First-principles data

At the PBE+D4 level, klockmannite CuSe in P63/mmc (+1% biaxial strain in the (0001) plane) shows a D(E) averaged from about 0.4 eV below to about 0.4 eV above EF of 0.357 states/eV per atom.
At the DFT-PBEsol level, cubic Ni4FeYSe8 in F-43m (P = 4.5 GPa) shows a D(E) averaged from about 0.4 eV below to about 0.4 eV above EF of 0.707 states/eV per atom, an electron spin polarization in an energy window around EF of -17.35 % and a largest atomic spin magnetic moment of 2.656 μB.
According to DFT (r2SCAN), monoclinic GaInSiO4 in C2/m has a D(E) averaged from about 0.4 eV below to about 0.4 eV above EF of 0.147 states/eV per atom.
According to WC, MoCo2 in P63/mmc (on the lattice of TaCo2) has a D(E) averaged from about 0.4 eV below to about 0.4 eV above EF of 1.573 states/eV per atom, an electron spin polarization in an energy window around EF of -9.24 % and a largest atomic spin magnetic moment of 1.119 μB.